Simulation summary

crystal & space group & system & method & remark & result \\
\hline
ordered Ge₀.₇₅Si₀.₂₅ & No. 11 & neutral point defect Si_{Ge} (site 1 of 3), (001) biaxial strain ε = +2% (a {10-10} plane of the underlying hexagonal structure), 32 atoms per cell, germanium-rich conditions & MACE-MPA-0 (machine-learned potential) & - & defect formation enthalpy ΔH_f 0.06 eV \\
Y₄Rh₃Pd & No. 123 & point defect Ir_{Rh} (site 3 of 3), sublattice concentration 1/12 & BEEF-vdW & - & D(E) averaged from about 0.4 eV below to about 0.4 eV above E_F 0.537 states/eV per atom \\
Nb4ZnAlC2 & P-6m2 & Ta substituting for Nb (site 1 of 2), 1 in 16 & DFT-r2SCAN & - & unit-cell edge length a 3.127 Å; lattice constant c 13.77 Å; average of the 3 shortest interatomic distances from the doping site 2.172 Å; change in cell volume per atom -0.134 % \\
fergusonite YNbO4 & C2/c & Rh substituting for Nb, 1 in 4 & DFT-r2SCAN & - & substitution energy E_sub 9.30 eV \\
YMoN₃ & No. 15 & - & DFT-PBEsol & - & strong-absorption edge at α = 10 × 10⁴ cm⁻¹ 2.355 eV; R(589 nm) 33.36 %; 589 nm refractive index 3.734; k (589 nm) 0.020; 193 nm refractive index 2.114; k (193 nm) 1.781 \\
CrPd₃Au₂ & No. 12 & point defect W_{Cr}, sublattice concentration 1/6 & MACE-MPA-0 (machine-learned potential) & not the ground state & substitution energy E_sub -0.06 eV \\
Hf₂CN₄(10-11) slab & No. 164 & 11.3 Å thick film & DFT-HSE06 & - & E_vac − E_VBM 6.22 eV \\
double perovskite Sr₂CoNbO₆ & No. 225 & neutral point defect v_{Sr}, 40 atoms per supercell & mBEEF & - & net spin magnetization integrated over the cell 18 μB; maximum local spin moment 3.124 μB \\
Ti₆NO & No. 148 & point defect C_{O}, sublattice concentration 1/4 & SevenNet-l3i5 (machine-learned potential) & - & substitution energy E_sub 3.70 eV \\
IrNiSi & No. 129 & - & PET-OMat-S (machine-learned potential) & - & elastic stiffness c44 86.69 GPa; VRH Poisson's ratio 0.348; polycrystalline longitudinal sound velocity 5.093 km/s; polycrystalline transverse sound velocity 2.456 km/s; elastic-constant Debye temperature T_D 353.3 K \\
Cu₂CdGeS₃Te & No. 8 & point defect Pb_{Cu}, sublattice concentration 1/8 & DFT-r2SCAN & - & substitution energy E_sub 1.20 eV \\
ZrP₂O₆F₂ & No. 147 & neutral point defect Fᵢ, 33-atom supercell, elemental reference states & DFT (LDA) & doubtful: it includes the strain energy of another functional's geometry & defect formation enthalpy ΔH_f -0.49 eV \\
TaVMo₆ & No. 123 & - & r²SCAN+SOC & - & D(E) averaged from about 0.4 eV below to about 0.4 eV above E_F 0.496 states/eV per atom \\
HfRuGe & No. 9 & point defect Bi_{Ge} (next to 3 Hf and 6 Ru), sublattice concentration 1/12 & r²SCAN+SOC & - & D(E) averaged from about 0.4 eV below to about 0.4 eV above E_F 0.333 states/eV per atom \\
ZrSn2Se6 & P-3m1 & Sb substituting for Se (site 3 of 3), 1 in 24 & rVV10 & doubtful & net spin magnetization integrated over the cell 0.329 μB; maximum local spin moment 0.084 μB \\
Pt3PdTe8 & C2/m & - & DFT-r2SCAN & - & unit-cell edge length a 10.85 Å; b-axis lattice constant 8.105 Å; lattice constant c 8.863 Å \\
Ta3TiC3Si & Cm & - & DFT-PBEsol & - & elastic-constant Debye temperature T_D 436.1 K \\
AgInGeO4 & I-4 & (100) surface, 8.1 Å film & DFT-HSE06 & - & computed band gap 2.35 eV \\
CsRb₂ScF₆ & No. 225 & - & DFT-PBEsol & - & ΔH_f -3.24 eV per atom \\
Mg₃Hf₂(11-20) slab & No. 166 & 9.5 Å thick film & MS0 & doubtful: it includes the strain energy of another functional's geometry & E_surf 1.29 J m⁻² \\
Y2SSe2 & Immm & - & PET-OMat-S (machine-learned potential) & - & bulk modulus B_0 44 GPa \\
AgBi₂O₃F(010) slab & No. 11 & 7.1 Å thick film & DFT (LDA) & - & EA 3.05 eV \\
CoNi₃Cu₂Al₆ & No. 38 & neutral point defect v_{Cu} (14-fold site), 24 atoms per supercell & DFT (LDA) & - & D(E) averaged from about 0.4 eV below to about 0.4 eV above E_F 0.422 states/eV per atom \\
MoRh₄ & No. 12 & point defect Mn_{Mo}, sublattice concentration 1/6 & DFT-r2SCAN & - & unit-cell edge length a 8.528 Å; b-axis lattice constant 3.845 Å; lattice constant c 6.031 Å; average of the 12 shortest interatomic distances from the doping site 2.718 Å; change in cell volume per atom -0.256 % \\